Simulation summary

Hg₅S₄Te in #119, Bi substituting for Te, site fraction 1/5 by HSE03 (remark: doubtful) => total spin magnetic moment of the cell 1 μB
Y2TaNbO8 in P1 by LAK (remark: doubtful: it includes the strain energy of another functional's geometry) => mixing energy relative to YNbO₄ and YTaO₄ in the P21 structure 1.096 meV atom⁻¹
RuCo₅Al₆ in #123, Fe substituting for Co (site 1 of 3), site fraction 1/10 by LDA (remark: doubtful: it includes the strain energy of another functional's geometry) => substitutional energy 0.48 eV
FeNiB₂ in #31, (100) facet, 9.2-Å-thick slab by RPBE (remark: doubtful) => average DOS within approximately ±0.2 eV of the Fermi level 0.432 states/eV per atom
Mg₃CdO₄ in #221 by MACE-MPA-0 (machine-learned potential) => formation energy per atom -2.29 eV/atom
BaSrBi in Imm2 by PBE => mean atomic volume 43.3 A^3/atom
GeSi2 in P1, Co substituting for Si (site 2 of 8), 1 in 16 by PBEsol (remark: doubtful) => total spin magnetic moment of the cell 0.091 μB, largest on-site spin moment 0.058 μB
Si in Ia-3, (110) surface, 7.0 Å film, hydrogen-capped by WC => ionization potential 4.68 eV
GeCSi₁₄ in #6 by PW91 (remark: doubtful: it includes the strain energy of another functional's geometry) => formation energy per atom 0.10 eV/atom
RhCo3Ni in Imm2 by MACE-MPA-0 (machine-learned potential) => transverse elastic wave velocity in the polycrystal 3.319 km s⁻¹, Θ_D (elastic) 484.1 K
RuCoSi₄ in #12, (110) facet, 10.7-Å-thick slab by PBEsol => surface energy 2.02 J m⁻²
alpha-CsHF2 in I4/mcm, neutral Cu interstitial, 32-atom cell by PBEsol => maximum displacement of a host atom from its unrelaxed position 1.399 Å
Mn₂PdNi in #123, (110) facet, 4.1-Å-thick slab by PBEsol => net magnetic moment μ 2.23 μB/atom
PbMnCl₂I₂ in #10, sheet, 2-layer slab by LDA => largest on-site spin moment 4.277 μB
AgInGe₂O₆ in #148 by LAK (remark: doubtful) => hole eff. mass (directional harmonic avg.) 2.801 m_0
NbWMo in #156, (11-20) facet, 6.7-Å-thick slab by PBEsol => average DOS within approximately ±0.2 eV of the Fermi level 0.981 states/eV per atom